When a surface W atom (bonded to H, O and 10 W, and to O of the adsorbate; 1.1 Å below the adsorbate-free surface's top heavy atom) beside the adsorbed product of the step H2O → OH* + H* (H2O dissociates at a bond to H) on W(110) slab with a p(2×1) array of O adatoms in threefold-coordinated hollows (½ monolayer) (coverage 0.88 per nm²) is calculated with r2SCAN ΔSCF on r2SCAN+rVV10 geometries (remark: its lab check passed, but had no case like this; the product may have lower forms), the W 4f7/2 core-level binding energy relative to E_F (calibrated against one experimental peak) is 31.76 eV, the W 4f7/2 binding energy shift relative to the substrate peak is 0.37 eV, the initial-state contribution to the W 4f7/2 core-level shift relative to the substrate peak is 0.49 eV and the final-state contribution to the W 4f7/2 core-level shift relative to the substrate peak is -0.12 eV.